## baddeleyite-type HfO2, Ir-on-Hf substitution, charge +2, spin 3/2, about C1 symmetry, nucleus: O with 1 Ir at 1.88 Å and 2 Hf at 2.29 to 2.33 Å, 1.88 Å from the atom with the most spin
r2SCAN on HSE06 geometries results
remark: the ground state is unsure
¹⁷O quadrupole coupling constant: -5.03 MHz
Voronoi atomic spin population ρ: 0.353 electrons

## BN, B primary knock-on atom (PKA), hexagonal BN structure, bonded to 3 N, 192-atom cell at 0 K, at r2SCAN+rVV10's lattice, kicked along [-0.54 -0.46 1 0.4], 43° from pointing at a bonded neighbour, on a line that passes 0.8 Å from the B atom 5.0 Å ahead, one trajectory after a recoil of 32.6 eV
PBEsol on r2SCAN geometries results
remark: not checked against measurements
max. PE over trajectory frames (perfect lattice taken as zero): 25.23 eV

## second transition state in the aqueous cleavage of the Si-C bond of Si(OH)3-CH3 (a low-k organosilicate cluster model) by OH⁻, 2 further explicit waters, etchant at 1 mol/L, associative path; at this point: Si-C breaks and H transfer
B3LYP-D4/C-PCM results
d(Si–C) for the bond to the leaving group: 2.760 Å
imaginary frequency magnitude: 324 cm-1

## free-standing wz-GaN(0001) (bulk space group P6_3mc, thickness of 7 cation layers), 2×2 cell, with 3 × (OH⁻ added on the positive face and H⁺ added on the negative face), doped with 1 Al for Ga per 35 Å² cell, dopants in the outermost cation layer at the polarization's positive face
r2SCAN on r2SCAN+rVV10 geometries results
remark: the same calculation in r2SCAN+rVV10 missed its lab check
dopant segregation energy referenced to the central layers of the film (negative values favour segregation): -0.504 eV per Al

## amorphous InZnO_x (In/Zn = 2/1), O atom (bonded to 3 In at 2.07 to 2.20 Å), defect-free, quenched sample 5
HSE06 on r2SCAN geometries results
remark: such values missed their lab check; a learned potential made the glass; the sign means little, as η is near 1
NQCC C_Q for ¹⁷O: -3.48 MHz

## α-quartz SiO2(0001) with a geminal silanol density of 9.7 nm⁻², etch step (*O)SiF3 + HCl(g) + NH3(g) → *OH + NH3(g) + SiClF3(g) (HCl breaking the last Si-O back bond, with NH3 as the proton's relay; once the site has reacted with 1 HF), 1.44 nm² cell
r2SCAN+rVV10 results
remark: not checked against measurements; a proton is already shared or passed in the adsorbed state
combined adsorption energy E_ads of both molecules in the pre-reaction complex (negative if favourable): -1.49 eV

## initially bare cubic TaN(100), then modified (added O: 7.8 per nm²), recoil ejection of O from the surface, kick along the outward normal to the O atom, which has 2 O-Ta bonds to the surface and is outermost, 0.77 nm² cell at 0 K
r2SCAN molecular dynamics results
remark: not checked against measurements; r2SCAN probably overstates the slab's magnetism
est. post-escape outward K.E. of O (recoil energy 11.1 eV): 0.69 eV
est. post-escape outward K.E. of O (recoil energy 13.55 eV): 3.60 eV

## amorphous form of In2O3, In atom (bonded to 5 O; to 6 O without the defect; 2.47 Å from the defect) at an O vacancy holding one H (charge +1; as H on metal; the missing O was bonded to 4 In; nearest metals In at 2.3 Å, In at 2.4 Å, In at 2.5 Å, In at 2.6 Å and In at 3.5 Å)
r²SCAN results
remark: not checked against measurements; a learned potential made the glass; without the cell's charged background, about 0.2 eV higher per unit of positive charge; with the core hole its sign may differ
In 1s XPS binding energy shift (initial-state approximation) referenced to the mean of all In sites in the defect-free film: 0.12 eV
initial-state contribution to the In 1s binding energy shift, referenced to the same atom with no defect present: 0.49 eV

## one additional Cl atom incorporated in an amorphous Ru37Ta37N26 matrix, in one cell, at the highest saddle of the easiest endless path, with nearby atoms Ru 2.23, Ru 2.26, Ta 2.37, Ta 2.40, Ru 2.48, Ta 2.90 Å away, without zero-point energy
PBEsol on rescaled r2SCAN geometries results
remark: not checked against measurements; an unconverged hop may be higher; for H in metallic glasses such barriers are mostly above the measured ones; a learned potential made the glass
permeability activation energy E_Φ per atom referenced to Cl2(g): 3.50 eV

## reaction Al(C2H5)2(Cp)* → Al(C2H5)2* + (Cp)* on Al-terminated RuAl(100)
optB88-vdW//rev-vdW-DF2 results
remark: the same calculation in rev-vdW-DF2 missed its lab check; an adsorbate's ring lies on the surface, and has nearly left its metal
activation energy (E_a) relative to the adsorbed reactant state: 0.45 eV

## MgO [Fm-3m], B-on-Mg substitution neighboring an O vacancy, charge +3, atom: B with 3 O at 1.40 to 1.41 Å and 3 Mg at 2.45 to 2.46 Å, part of the defect
PBEsol ΔSCF on r2SCAN geometries results
remark: such values missed their lab check, which had only other elements
B 1s core-level binding energy shift relative to substitutional B on the Mg site in charge state +1: 0.62 eV

## hydrogenated amorphous carbon (a-C:H) with 36% H (modelled as C96H54), reaction C-C + HBr → C-Br + H-C of one molecule with one C-C bond, at one 1.58 Å bond picked for a low transition state, with the attacked C bonded to 1 H and 2 C, and the leaving C to 4 C at angles of 91°, 113° and 133° to the bond
r2SCAN+rVV10 results
remark: this method missed its lab check on reaction energies; the glass is a bond-switching model; the search may have missed a lower form
reaction free energy ΔG (T = 25 °C, p = 1 bar for each gas): -0.39 eV
reaction free energy ΔG (T = 400 °C, p = 1 bar for each gas): 0.24 eV
reaction free energy ΔG (T = 900 °C, p = 1 bar for each gas): 1.06 eV